Computed values

Ta2W3Mo2 [R-3m] (-1% biaxial strain in the (0001) plane) was studied in PET-MAD-S 1.6 (machine-learned potential), where its volume equals 16.2 Å³ per atom. Within BEEF-vdW, Zr3Sb [I-4] is found to have a formation energy of -0.47 eV per atom. Nb3Al2Mo4 [P-3m1, #164] (-3% uniaxial deformation along [1-100]) was studied in PBEsol, where its density of states within about 0.2 eV of the Fermi level equals 0.649 states/eV per atom, its energy relative to the unstrained cell equals 8.791 meV/atom and its uniaxial stress, positive in tension equals -5.960 GPa. Cd2HgZnS4 [Pm] was studied in MACE-MPA-0 (machine-learned potential), where its shear modulus (Hill average) equals 16.67 GPa, its Young's modulus (Hill average) equals 45.17 GPa, its Poisson's ratio (Hill average) equals 0.355, its longitudinal speed of sound in a polycrystal equals 3.782 km/s, its transverse speed of sound in a polycrystal equals 1.794 km/s and its elastic Debye temperature equals 206.0 K. Within HSE06, ordered Cs0.5K0.5HBr2 [I422, #97] is found to have a mean electron effective mass of 0.37 electron masses. Within PET-OMat-S (machine-learned potential), Ni4Ag3 [I4/mmm, #139] is found to have a formation energy of 0.17 eV per atom. HfSiO4 [I41/amd] (+0.5% biaxial strain in the (001) plane) was studied in PBEsol, where its energy relative to the unstrained cell equals 0.587 meV/atom and its mean in-plane stress, positive in tension equals 1.995 GPa. Within HSEsol, Nb7Cr [I4/mmm, #139] is found to have a density of states within about 0.2 eV of the Fermi level of 1.046 states/eV per atom. Cr3Pt4 [I4/mmm, #139] was studied in PBEsol, where its calculated band gap equals 0.00 eV. Within HSE06, RbZnAs [P63/mmc, #194] is found to have a calculated smallest direct gap of 0.955 eV and a hole mass (harmonic mean over directions) of 0.147 m_e. carbon dioxide [R-3m, #166] was studied in OFR2, where its mean electron effective mass equals 0.77 electron masses. ordered AgAl0.5Ga0.5S0.5Se1.5 [P1, #1] was studied in r2SCAN, where its shear modulus (Hill average) equals 17.88 GPa, its Young's modulus (Hill average) equals 48.30 GPa, its Poisson's ratio (Hill average) equals 0.351, its longitudinal speed of sound in a polycrystal equals 3.913 km/s and its transverse speed of sound in a polycrystal equals 1.876 km/s.